Computed values

We ran r2SCAN on silicon incorporated on the antimony sublattice (next to 1 Ga and 3 In) in triclinic In2Ga3As3Sb2 (P1, no. 1) (substitution level 1/6) and found that its theoretical occupied-unoccupied gap is 0.000 eV.